Simulation summary

Compound & Case & Theory & Remark & Result \\
\hline
m-hafnium oxide & Sc–Si complex (ScHf–SiHf), charge 0, spin 1/2, about C1 symmetry, nucleus: Hf with 7 O at 2.02 to 2.33 Å, 3.54 Å from the atom with the most spin & hybrid DFT (HSE06) & a lower, rearranged state exists & net unpaired spin inside the atomic Voronoi polyhedron -0.001 electrons; d-projected spin magnetization within the atom's PAW sphere -0.001 electrons \\
GaN (gallium nitride) & Ca–P complex (CaGa–PN), charge 0, spin 1/2, about C3v symmetry, nucleus: P with 3 Ga at 2.23 Å and 1 Ca at 2.61 Å, part of the defect and with the most spin & DD-PBE0 on HSE06 geometries & - & net unpaired spin inside the atomic Voronoi polyhedron 0.614 electrons \\